With hybrid DFT (HSE06), we obtain for a vacancy of O next to interstitial H in monoclinic ZrO2 (space group P21/c) (charge -2, spin 1/2, on the O site with 4 Zr at a mean 2.21 Å, about C1 symmetry, nucleus: Zr with 1 H at 2.07 Å and 6 O at 2.07 to 2.31 Å, 3.27 Å from the atom with the most spin) (remark: hardly checked against measurements for such a metal; the orbital term is left out, and may be large; the isotropic part lacks core polarization) an axial ⁹¹Zr hyperfine coupling b (A∥ = a + 2b) of 4.27 MHz.